DFT results

Calculations on BCT-ZnO with PBE (remark: doubtful) yield a static k value of 10. Experiment gives ZnO (wurtzite, P63mc) a static permittivity of 8.5 (averaged).
Calculations on ordered SrSe0.75S0.25 in Pm-3m, no. 221 with PBE yield a static k value of 12.
With PBEsol, we obtain for Mg3Si2GeN3P3 in P31m, no. 157 a static k value of 11.
With PBEsol, we obtain for VY2PO8 in I-4m2, no. 119 a static k value of 10.
With r2SCAN, we obtain for ordered Mg0.5Zn0.5F2 in I4_1md, no. 109 a static k value of 6.
Calculations on TiSiO4 in Pmc2_1, no. 26 with PBEsol yield a static k value of 5. Experimentally, Ti0.5Si0.5O2 (alloy) has a static permittivity of 23 (sol-gel film calcined at 600 C, 0.5 kHz to 13 MHz, approximate).
With PBEsol, we obtain for Ga4P2SbAs in I-4 (remark: doubtful) a static k value of 15.
Calculations on ordered Zn0.5Cd0.5Te in Pm, no. 6 with PBEsol (remark: doubtful) yield a static k value of 12.
With PBE, we obtain for Ag2BrCl in P4/mmm a static k value of 19.
Calculations on K2BiAsSnS6 in P3, no. 143 with LDA yield a static k value of 19.
Calculations on Na2H6SeSO10 in P1, no. 1 with PBEsol yield a static k value of 6.
Calculations on ordered Cs0.25Rb0.75H in Pm-3m, no. 221 with PBEsol yield a static k value of 10.
With LDA, we obtain for Li3PSe3S in Cm, no. 8 a static k value of 8.
With PBEsol, we obtain for hexagonal La2O3 in P-3m1 a static k value of 26. Experiment gives it a static permittivity of 30 (hexagonal).
Calculations on HfSnGe2Si2N8 in P1 with PBEsol yield a static k value of 15.
With PBEsol, we obtain for Cd3F2Cl4 in I4/mmm, no. 139 a static k value of 13.